Simulation summary

Crystal	System	Functional	Remark	Point-charge polarization with formal ionic charges [μC cm⁻²]
perovskite (CaTiO3)_8 containing 3 Ca-site Nd and 3 Ti-site Al	one SQS supercell relaxed to zero stress, P1 symmetry, pseudocubic a ≤ b ≤ c	LDA	not checked against measurements; the perovskite cell's tilts and polarity may come from its cation order; the cell is polar, so this may be a frozen ferroelectric's response; includes local shifts around the defects	5.2